## Cl-terminated Si0.5Ge0.5(100)-(2×1) with one Cl per dimer atom, etch step (*Si)GeCl3 + *Ge-Cl → *Si + *Ge + GeCl4(g) (GeCl4 leaving, with a neighbour's Cl; once the site has reacted with 2 Cl2), at the Ge that starts bonded to Cl at 2.18, Cl at 2.18, Cl at 2.19, Cl at 2.78 and Si at 2.53 Å, whose 2.53 Å bond breaks, 1.22 nm² cell
HSE06-D3(BJ)//r²SCAN+rVV10 results
remark: includes the strain of a crowded layer; its k-points omit Γ, so the gap may be too wide; one random arrangement of the alloy; the saddle covers only a later part of the step
theoretical gap of the thin slab with its surface states (at the transition state): 1.00 eV

## an extra Cs atom in porous organosilicate glass (SiCOH) with two methyl groups to three Si, Fermi level at mid-gap
r²SCAN+rVV10 on r²SCAN geometries results
remark: not checked against measurements; the glass is a bond-switching model
most stable charge state: 1 e

## the gas-phase protolysis Rh(EtCp)(chd) + HCOOH → Rh(HCOO)(chd) + EtCpH, EtCpH: 1-ethylcyclopentadiene, chd: 1,3-cyclohexadiene
PW6B95-D3(BJ)//ωB97X-D3(BJ) results
remark: the same calculation in ωB97M-V missed its lab check on activation energies
activation enthalpy at 298 K (from separated reactants, singlet path): 117.8 kJ/mol

## α-quartz SiO2, P_Si-V_Si complex, net magnetization 0 μB (q = -1), 1 μB (q = -2)
HSE06 results
remark: a lower electronic state was found; one charge is never the lowest (negative U); from an extrapolated curve; such values missed their lab check
relaxation energy (charge -2, from the geometry of charge -1): 4.18 eV

## rock salt Zn0.67Mg0.33O with uncompensated vacancies on 4.17% of the O sites, stress-free, one quasi-random Zn32Mg16O46 cell
HSE06 on r²SCAN+rVV10 geometries results
remark: not checked against measurements
highest filled level relative to the wurtzite phase's (aligned at the anions): 1.70 eV
lowest empty level relative to the wurtzite phase's (aligned at the anions): 0.38 eV

## gas-phase dissociation W(CO)5(SMe2) → W(CO)5 + Me2S
r²SCAN-D4//ωB97X-D3(BJ) results
remark: not checked against measurements
bond dissociation energy at 0 K: 1.63 eV

## hexagonal La2O3 in P-3m1, Cr on La's site, charge +1, spin 1, about C3v symmetry, nucleus: La with 7 O at 2.33 to 2.69 Å, 3.38 Å from the atom with the most spin, mean of 3 alike
HSE06 results
remark: hardly checked against measurements for such a metal; the isotropic part lacks core polarization
principal ¹³⁹La hyperfine value (smallest in size): 17.5 MHz
principal ¹³⁹La hyperfine value (middle in size): 18.4 MHz
principal ¹³⁹La hyperfine value (largest in size): 22.0 MHz

## N on O's site near the interface of amorphous SiO2 on amorphous InGaZnO4, 6.5 Å into the amorphous InGaZnO4 from interface 1
HISS results
remark: one site in one model; a metastable level in HSE06; the same calculation in HSE06 missed its lab check
transition level above valence band of amorphous InGaZnO4 (0/-1): 2.45 eV

## the reactant complex of the gas-phase protolysis SiH(N(CH3)2)3 + HCOOH → Si(N(CH3)2)3(OCHO) + H2, singlet
ωB97M-V//ωB97X-D3(BJ) results
remark: not checked against measurements
enthalpy at 298 K relative to the separated reactants: -41.3 kJ/mol

## B substituting for Si at the metastable form of the coincidence interface of Si-terminated NiSi2(111) with O-terminated α-quartz SiO2(0001), lowest-energy site, one solute atom per 0.88 nm², 7:4 surface unit cell match, twist angle 19.1°, SiO2 strain 2.4% and 2.4%
r2SCAN results
remark: an idealized interface, with no sites tried inside the SiO2; the partner has distorted; the clean interface may be only metastable
shortest B-Si distance from the solute: 2.07 Å
shortest B-Ni distance from the solute: 2.25 Å
Bader charge of the B solute: -1.34 e
Voronoi volume of the B solute: 12.8 Å³

## Mo2C in Pbcn, interstitial N, most stable site, N takes a site of C and pushes that atom out, N next to 6 Mo and 1 C, host C displaced off the lattice sites
r2SCAN results
shortest N-Mo distance: 2.05 Å
shortest N-C distance: 2.56 Å
distance of N from the nearest ideal C site (a vacated one): 0.20 Å

## zinc-blende ZnS(110), with one H2S for each top Zn, a third of them split into SH and H, band of the S-H stretch of weakly hydrogen-bonded SH2 bonded to Zn (one mode per cell) at the reacting site after the step S-H* + HfCl4 → S-HfCl3* + HCl, 1.2 nm² cell
r²SCAN+rVV10 results
remark: the product may have lower forms; rough for a hydrogen-bonded group
anharmonic wavenumber (Morse estimate): 2286 cm-1

## the transition state in the aqueous cleavage of the Si-O bond of Si(C(CH3)3)(CH3)2-OSiH3 (a cluster model of a silylated oxide or low-k film) by water (helped by H3PO4), 3 further explicit waters, etchant at 1 mol/L, direct path with no adduct; at this point: Si-O forms, Si-O breaks and 2 H transfers
B3LYP-D4/C-PCM results
Si-O distance (bond to the leaving group): 2.327 Å
magnitude of the imaginary frequency: 84 cm-1
Si-O distance (forming bond): 1.905 Å
angle between the forming bond and the bond to the leaving group: 171 degrees

## Ga vacancy near the SiO2 interface on both polar faces of Al0.25Ga0.75N, 0.8 Å into the Al0.25Ga0.75N from interface 1, the metal face, (0001), of Al0.25Ga0.75N against SiO2, at a site bonded to 3 N + 1 O
HISS results
remark: one site in one model; includes a wider rearrangement of the stack; the same calculation in HSE06 missed its lab check
transition level above valence band of Al0.25Ga0.75N (+2/+1): 2.30 eV
transition level above valence band of Al0.25Ga0.75N (+1/-2): 2.65 eV

## cubic BN in F-43m, No. 216, V_N-H_i complex, charge +1, spin 1/2, about C3v symmetry, nucleus: B with 3 N at 1.49 to 1.51 Å, 1.98 Å from the atom with the most spin, mean of 3 alike
PBEsol on HSE06 geometries results
isotropic ¹¹B hyperfine coupling a: 38.2 MHz
axial ¹¹B hyperfine coupling b (A∥ = a + 2b): 11.6 MHz
quadrupole coupling eQVzz/h of ¹¹B: 2.59 MHz
net spin on the atom (in its Voronoi cell): 0.146 electrons

## H_Ni in the outermost plane of δ-Ni2Si(100) (Ni termination), axes b < a < c, H sits at the side of the vacancy, whose formation is included
rev-vdW-DF2 results
remark: this method missed its lab check on pure metals; the clean slab may be magnetic
substitution energy (H taken from gaseous ½ H2, Ni returned to ferromagnetic solid Ni): 0.26 eV

## hexagonal WC in P-6m2, No. 187, Br at a vacancy trap on the C sublattice, Br with 6 W and 8 C neighbors
r2SCAN results
shortest Br-W distance: 2.36 Å
shortest Br-C distance: 2.85 Å
distance of Br from the nearest ideal C site (a vacated one): 0.00 Å

## hydroxylated (-111) surface of monoclinic HfO2 with 2.3 terminal and 2.3 bridging OH groups per nm², surface Hf atom (bonded to 6 O, and to N of the adsorbate; 1.5 Å below the adsorbate-free surface's top heavy atom; one of 2 alike) beside the adsorbed product of the step O-H* + W(NtBu)2(NMe2)2 → O-W(NtBu)2(NMe2)* + HNMe2, adsorbed at a surface density of 0.76 × 10¹⁴ per cm²
PBEsol ΔSCF on r²SCAN+rVV10 geometries results
remark: its lab check passed, but had no case like this; its calibration, in a metal, may not carry over; the product may have lower forms; less sure for a transition metal in a compound
core-level Hf 4f7/2 binding energy (from the vacuum level of the adsorbate-free surface, calibrated to one measured line): 20.98 eV

## reaction NiCp2(g) + CH3CH(CH3)OH(g) → Ni(s) + 2 CpH(g) + CH3C(CH3)O(g)
optB88-vdW//rev-vdW-DF2 results
remark: this method missed its lab check, putting depositions too far uphill
electronic reaction energy: -0.23 eV
reaction free energy with each gas at 1 bar (200 °C): -1.15 eV
reaction free energy with each gas at 1 bar (300 °C): -1.32 eV
reaction free energy with each gas at 1 bar (400 °C): -1.49 eV

## Nb(CH3)3Cl2* ⟶ Nb(CH2)(CH3)2Cl2* + H* on a 9.8 nm⁻² H-precovered, Si-terminated NbSi2(10-12) surface, supercell area of 1.53 nm²
rev-vdW-DF2 results
remark: this method missed its lab check on clean surfaces' barriers; the surface itself rearranges; the layer rearranges into a higher form than its reference, and a lower one may exist
energy of the transition state relative to the gas-phase reactant: -0.53 eV
energy of the transition state less that on the clean surface, both relative to the gas: 0.70 eV

## β-Si3N4(10-10) with surface densities of 4.5 nm⁻² for NH2 and 4.5 nm⁻² for NH, band of the symmetric N-H stretch of hydrogen-bonded NH2 bonded to Si (2 modes per cell) at the reacting site before the step N-H* + SiMe3(NMe2) → N-SiMe3* + HNMe2, 1.3 nm² surface cell
rev-vdW-DF2 results
mean length of the stretching bonds: 1.027 Å

## GaN, O_N-Sn_Ga complex, energetically preferred configuration in each charge state
r2SCAN results
remark: the pair may not be bound; not checked against measurements
relaxation volume (charge +2, Fermi level at the valence band top): 8.9 Å³
relaxation volume (charge +2, Fermi level at the conduction band bottom): 20.3 Å³
slope of the formation energy with tensile biaxial strain in the (001) plane (charge +2, Fermi level at the valence band top): -235 meV/%
slope of the formation energy with tensile strain under uniaxial stress along [100] (charge +2, Fermi level at the valence band top, minimum over orientations): -83 meV/%
slope of the formation energy with tensile strain under uniaxial stress along [100] (charge +2, Fermi level at the valence band top, maximum over orientations): -77 meV/%

## ordered Hf0.5Zr0.5O2 in Pc, No. 7, N_O-Sc_Hf complex, polar orthorhombic phase, Hf and Zr in alternate (001) planes, charge +3, at a 3-fold site of O, C1 symmetry, local vibrational mode: the 2nd highest of 2, an asymmetric O-N-O stretch
r2SCAN results
remark: its lab check passed, but had no case like this
harmonic wavenumber: 918 cm-1
harmonic wavenumber (¹⁵N in place of ¹⁴N at the defect's N): 901 cm-1

## rutile GeO2, Ru_Ge defect, charge 0, spin 1, about D2h symmetry, nucleus: O with 3 Ge at 1.87 to 1.92 Å, 3.46 Å from the atom with the most spin, mean of 4 alike
r²SCAN on HSE06 geometries results
remark: in a test radical the isotropic part was over 25% off the all-electron value
isotropic ¹⁷O hyperfine coupling a: -1.62 MHz
axial ¹⁷O hyperfine coupling b (A∥ = a + 2b): -0.34 MHz